Simulation summary

Within r2SCAN, the Ir₅Ru₄V₄ (100) surface (I4/m, tetragonal) (9.7-Å-thick slab) is found to have a surface energy of 3.3 J/m².
the Ba₂CaS₃ (100) surface (Immm, orthorhombic) (8.6-Å-thick slab) was studied in PBEsol, where its surface energy equals 0.7 J/m².
the Cd₂Se₃Zn (101̄0) surface (P31m, trigonal) (6.3-Å-thick slab) was studied in PET-OMAD-S (machine-learned potential), where its surface energy equals 0.3 J/m².
the F₃InMn (010) surface (Ama2, orthorhombic) (13.5-Å-thick slab) was studied in optB88-vdW (remark: not the ground state; doubtful: it includes the strain energy of another functional's geometry), where its surface energy equals 0.2 J/m².
Within r2SCAN, the ordered InAs₀.₅Sb₀.₅ (100) surface (C2/m, monoclinic) (13.5-Å-thick slab) is found to have a surface energy of 0.6 J/m².
A (112̄0) slab of cesium hexafluoroplatinate(IV) (Cs₂PtF₆) (P3̄m1, trigonal) (9.3-Å-thick slab) was studied in HSEsol (remark: doubtful: it includes the strain energy of another functional's geometry), where its surface energy equals 0.3 J/m².
Within PBEsol, the AlC₂Hf₄Te (112̄0) surface (P6̄m2, hexagonal) (8.4-Å-thick slab) is found to have a surface energy of 2.0 J/m².
The (010) surface of monoclinic wolframite-type CuWO4 (P2/c) (11.0 Å film) was studied in MACE-MPA-0 (machine-learned potential) (remark: not the ground state), where its surface energy equals 0.8 J/m².
Within SevenNet-l3i5 (machine-learned potential), the (010) surface of Sc5SnTe5 (C2/m) (8.7 Å film) is found to have a surface energy of 0.3 J/m².
the ordered Cd₀.₅Hg₀.₅Se (010) surface (Cm, monoclinic) (10.8-Å-thick slab) was studied in rev-vdW-DF2 (remark: doubtful: it includes the strain energy of another functional's geometry), where its surface energy equals 0.3 J/m².
Within rVV10, the LaP₂PdRh (100) surface (P4/nmm, tetragonal) (8.4-Å-thick slab) (remark: doubtful: it includes the strain energy of another functional's geometry) is found to have a surface energy of 1.3 J/m².
the HfScSn (100) surface (P4/nmm, tetragonal) (10.5-Å-thick slab) was studied in HISS (remark: doubtful: it includes the strain energy of another functional's geometry), where its surface energy equals 1.8 J/m².